When ordered Ga₀.₂Al₀.₈P₀.₈As₀.₂ (R3m) is calculated with DFT (LDA), the effective mass of electrons is 0.33 m_0.
We ran PBE+D3(BJ) on a nanosheet of BiSbSeTe₂ (R3m) (number of layers: 3) (remark: doubtful: the gap is so narrow that the bands may be inverted) and found that its effective mass of electrons is 0.08 m_0.
We ran PBE+D3 on ordered In₀.₇₅Al₀.₁₂₅Ga₀.₁₂₅P (P1) and found that its effective mass of electrons is 0.08 m_0.
When In₂AlP₂As (Cm) is calculated with DFT (PBEsol), the effective mass of electrons is 0.08 m_0.